Computed values

According to HSE, orthorhombic GaAl<sub>3</sub>N<sub>2</sub>Sb<sub>2</sub> (Cmm2) has a N(E) within ~0.4 eV of E<sub>F</sub> of 0.162 states/eV per atom. At the HSE level, the (001) surface of Sc2Se3 (Fddd) (22.8 Å film) shows an E<sub>surf</sub> of 0.4 J m⁻².